First-principles data

compound  symmetry  case  theory  remark  result  lab value
Li2F  P-3m1  (11-20) surface, 7.2 Å film  GGA-PBE  -  density of electronic states g(E) within roughly 0.2 eV on either side of the Fermi level 0.199 states/eV per atom  -
α-quartz silica  P3₂21, no. 154  -  PBE0@PBE  -  calculated largest energy gap near the Fermi level 8.470 eV; calculated highest occupied to lowest unoccupied eigenvalue gap 8.470 eV  band gap = 8.9 eV (α-quartz)
Zn₄S₃Te (112̄0)  P3m1, no. 156  d_slab = 5.9 Å  RPBE  -  E_vac − E_CBM 3.23 eV  -
KLi₂PS₄  I4̄2m, no. 121  S_P×, supercell of 32 atoms  DFT-LDA  doubtful  total spin moment ms of the cell 0.000 μB; max. atomic spin moment ms 0.000 μB  -